We ran r2SCAN on In5NbRu6 (space group Cmmm) and found that its resistivity times mean free path along worst axis is 15.6 ×10⁻¹⁶ Ω m².

When Ca2Ir4Ge3As (space group P-4m2) is calculated with r2SCAN, the resistivity times mean free path along worst axis is 43.8 ×10⁻¹⁶ Ω m².